{"formula": "AgCuZnSiSe4", "sg": "I-4, tetragonal", "xc": "DFT (PBEsol)", "remark": "doubtful", "hole mass (harmonic mean over directions) [m_e]": 0.239}
{"formula": "Ba2Sc2Ag2S4TeSe", "sg": "Amm2", "xc": "r2SCAN meta-GGA", "remark": "doubtful", "hole mass (harmonic mean over directions) [m_e]": 0.612}
{"formula": "MgAs2O6", "sg": "P-31m, trigonal", "xc": "DFT-LDA", "remark": "doubtful", "hole mass (harmonic mean over directions) [m_e]": 2.945}
{"formula": "SrZn2P2", "sg": "P-3m1, trigonal", "case": "external pressure of 6 GPa", "xc": "vdW-DF-C09", "hole mass (harmonic mean over directions) [m_e]": 0.209}
{"formula": "KIrS2", "sg": "P63/mmc", "xc": "r2SCAN meta-GGA", "hole mass (harmonic mean over directions) [m_e]": 0.966}
{"formula": "KCdSbBr3Cl3", "sg": "P1", "xc": "SCAN+rVV10", "remark": "doubtful", "hole mass (harmonic mean over directions) [m_e]": 2.286}
{"formula": "Cs2Rb2Au2HCl", "sg": "P2/m, monoclinic", "xc": "HISS", "hole mass (harmonic mean over directions) [m_e]": 0.708, "shear modulus (Hill average) [GPa]": 5.48, "Young's modulus (Hill average) [GPa]": 13.97, "highest zone-centre vibration of the computed cell [cm⁻¹]": 504.0, "energy of mixing from Cs4Au2HCl and Rb4Au2HCl in the P2/m structure [meV/atom]": 3.174, "Poisson's ratio (Hill average)": 0.274}
{"formula": "SrSnSSe", "sg": "Pmm2", "xc": "LMBJ", "hole mass (harmonic mean over directions) [m_e]": 0.205}
{"formula": "Ba2Y2O5", "sg": "C2/m", "xc": "DFT-LDA", "hole mass (harmonic mean over directions) [m_e]": 1.317}
{"formula": "RbO", "sg": "Immm, orthorhombic", "case": "at the lattice parameters of CsO", "xc": "BLYP", "remark": "doubtful", "hole mass (harmonic mean over directions) [m_e]": 5.896}
{"formula": "CdMg2SeTe2", "sg": "C222", "xc": "r2SCAN meta-GGA", "hole mass (harmonic mean over directions) [m_e]": 0.459}
{"formula": "MgZnAl4O8", "sg": "R3m, rhombohedral", "xc": "r2SCAN+D3(BJ)-ATM", "hole mass (harmonic mean over directions) [m_e]": 1.342}
{"formula": "BaBiO2I", "sg": "I4mm, tetragonal", "xc": "r2SCAN+D4", "hole mass (harmonic mean over directions) [m_e]": 1.719}
{"formula": "Li2Sc2STe3", "sg": "C2, monoclinic", "xc": "r2SCAN meta-GGA", "remark": "doubtful", "hole mass (harmonic mean over directions) [m_e]": 2.287}
{"formula": "NaCdPS4", "sg": "I-4", "xc": "DFT (PBEsol)", "hole mass (harmonic mean over directions) [m_e]": 1.593, "shear modulus (Hill average) [GPa]": 3.42, "Young's modulus (Hill average) [GPa]": 9.80, "elastic constant C11 [GPa]": 36.24, "elastic constant C12 [GPa]": 18.07}
{"formula": "Ba2MgSeO6", "sg": "Fm-3m, cubic", "xc": "HSE06 hybrid DFT", "remark": "doubtful", "hole mass (harmonic mean over directions) [m_e]": 1.436}
{"formula": "CsPdBr3", "sg": "C2/m, monoclinic", "xc": "r2SCAN meta-GGA", "hole mass (harmonic mean over directions) [m_e]": 2.168}
{"formula": "Mg8SeSTe6", "sg": "Pm, monoclinic", "xc": "DFT (PBEsol)", "hole mass (harmonic mean over directions) [m_e]": 0.518, "shear modulus (Hill average) [GPa]": 12.10, "Young's modulus (Hill average) [GPa]": 32.95, "highest zone-centre vibration of the computed cell [cm⁻¹]": 315.0, "energy of mixing from Mg4STe3 and Mg4SeTe3 in the Pmn21 structure [meV/atom]": 0.678, "Poisson's ratio (Hill average)": 0.361}
{"formula": "LiScPb2O6", "sg": "R3, rhombohedral", "xc": "BLYP", "remark": "doubtful", "hole mass (harmonic mean over directions) [m_e]": 2.541}
{"formula": "In3Ga5N8", "sg": "P3m1", "xc": "r2SCAN meta-GGA", "hole mass (harmonic mean over directions) [m_e]": 0.442}
{"formula": "Cu2CdSiSe2Te2", "sg": "Fmm2, orthorhombic", "xc": "MGGAC", "hole mass (harmonic mean over directions) [m_e]": 0.423}
{"formula": "Cs4AuAgAs2", "sg": "C2/m, monoclinic", "xc": "MS1", "hole mass (harmonic mean over directions) [m_e]": 1.194}
{"formula": "KIn3F4", "sg": "Pm, monoclinic", "xc": "r2SCAN meta-GGA", "hole mass (harmonic mean over directions) [m_e]": 0.908, "highest zone-centre vibration of the computed cell [cm⁻¹]": 255.2}
{"formula": "YScAl2N4", "sg": "P4mm, tetragonal", "xc": "TM", "remark": "doubtful: the gap is so narrow that the bands may be inverted", "hole mass (harmonic mean over directions) [m_e]": 0.362}